First-principles data

* Cu<sub>2</sub>GeTe<sub>2</sub>Se (space group Imm2, orthorhombic): r2SCAN+rVV10 total magnetic moment per atom 0.0 μB/atom
* Pb<sub>4</sub>Bi<sub>3</sub>Fe<sub>2</sub>Cr<sub>3</sub>O<sub>16</sub> (space group C2, monoclinic): r2SCAN+U total magnetic moment per atom 0.0 μB/atom
* scandium disilicate (space group P-1, triclinic): r2SCAN+rVV10 total magnetic moment per atom 0.0 μB/atom
* CuBe<sub>2</sub>BS<sub>4</sub> (space group Pmn2<sub>1</sub>, orthorhombic): r²SCAN total magnetic moment per atom 0.0 μB/atom
* BaZrSi3O9 (space group P-6c2): r²SCAN total magnetic moment per atom 0.0 μB/atom
* KSiH3 (space group Pnma): HSEsol total magnetic moment per atom 0.0 μB/atom
* magnesium germanium nitride (space group Pca2<sub>1</sub>, orthorhombic): r2SCAN+rVV10 total magnetic moment per atom 0.0 μB/atom
* Ti<sub>4</sub>Fe<sub>3</sub>Co intermetallic (space group Im-3m, cubic): r²SCAN total magnetic moment per atom 0.1 μB/atom
* Tl2Sc2Te3Se (space group R-3m): r²SCAN total magnetic moment per atom 0.0 μB/atom
* CsVS<sub>2</sub> (cesium vanadium sulfide) (space group I-42d, tetragonal): r²SCAN total magnetic moment per atom 0.5 μB/atom
* Pb2Pd3O9 (space group I23): r²SCAN total magnetic moment per atom 0.0 μB/atom
* MoBS (space group P-3m1, trigonal): r²SCAN total magnetic moment per atom 0.0 μB/atom
* Pb<sub>2</sub>CdZn<sub>3</sub>W<sub>2</sub>O<sub>12</sub> (space group I4<sub>1</sub>/acd, tetragonal): r2SCAN+U total magnetic moment per atom 0.0 μB/atom
* Rb<sub>12</sub>Th<sub>6</sub>Se<sub>19</sub> (rubidium thorium selenide) (space group P1, triclinic): r2SCAN+rVV10 total magnetic moment per atom 0.0 μB/atom
* SrNi<sub>7</sub>Al<sub>6</sub>O<sub>18</sub> (strontium nickel aluminum oxide) (space group P-1, triclinic): r2SCAN+U (remark: the magnetic order is undecided) total magnetic moment per atom 0.1 μB/atom
* beryllium phosphide (space group P4<sub>2</sub>/mcm, tetragonal): r²SCAN total magnetic moment per atom 0.0 μB/atom
* Pa<sub>2</sub>Fe<sub>3</sub>Co intermetallic (space group R-3m, rhombohedral): r²SCAN total magnetic moment per atom 0.1 μB/atom
* CaMgSn<sub>3</sub>O<sub>8</sub> (calcium magnesium tin oxide) (space group P6<sub>3</sub>mc, hexagonal): HSE total magnetic moment per atom 0.0 μB/atom
* TbGaH<sub>2</sub> (terbium gallium hydride) (space group Cmcm, orthorhombic): r²SCAN (remark: 4f moments left out) total magnetic moment per atom 0.0 μB/atom
* Nb3In (space group P4/mmm): r²SCAN total magnetic moment per atom 0.0 μB/atom
* Al<sub>6</sub>(C<sub>3</sub>H<sub>8</sub>N<sub>6</sub>)F<sub>20</sub>·2H<sub>2</sub>O (space group P1, triclinic): r2SCAN+rVV10 total magnetic moment per atom 0.0 μB/atom
* Cs<sub>3</sub>In<sub>2</sub>As<sub>3</sub> (cesium indium arsenide) (space group C2/m, monoclinic): r2SCAN+rVV10 total magnetic moment per atom 0.0 μB/atom
* diindium tritelluride (space group R-3m, rhombohedral): HSE06+D3 total magnetic moment per atom 0.0 μB/atom
* Mg<sub>2</sub>Ti<sub>5</sub>N<sub>7</sub> (magnesium titanium nitride) (space group C2/m, monoclinic): r²SCAN total magnetic moment per atom 0.0 μB/atom
* Hg3Cd5As4Br4 (space group Pmm2): r2SCAN+rVV10 total magnetic moment per atom 0.0 μB/atom
* Bi2SnTe4 (space group R-3m): r2SCAN+rVV10 total magnetic moment per atom 0.0 μB/atom
* Sc2Nb2InC3 (space group P63/mmc): GGA-PBEsol total magnetic moment per atom 0.0 μB/atom
* MgZrNi<sub>4</sub> intermetallic (space group F-43m, cubic): r²SCAN total magnetic moment per atom 0.0 μB/atom
* Nd<sub>2</sub>BiO<sub>2</sub> (neodymium bismuth oxide) (space group Cmce, orthorhombic): r2SCAN+rVV10 (remark: 4f moments left out) total magnetic moment per atom 0.0 μB/atom
* Y2O2Te (space group P-3m1): r²SCAN total magnetic moment per atom 0.0 μB/atom
* Sc8Sb2TeSeI8 (space group P2/m, monoclinic): r²SCAN total magnetic moment per atom 0.0 μB/atom
* Ba<sub>2</sub>RuC<sub>18</sub>H<sub>18</sub>Cl<sub>6</sub> (space group P-1, triclinic): r2SCAN+rVV10 total magnetic moment per atom 0.0 μB/atom